Ga<sub>6</sub>As<sub>3</sub>P<sub>2</sub>Sb [No. 8], +1% uniaxial strain along [001] / HSE06 / theoretical bandgap energy 0.76 eV
87R-SiC, +2.4% biaxial strain in the (0001) plane / r2SCAN+D4 (remark: doubtful: the result may have an error that comes from the set-up or the analysis) / hole effective mass m<sub>h</sub>* harmonically averaged over directions 0.577 m0; vs measured: unstrained SiC (4H, P63mc): hole mass = 1 m_e (density-of-states)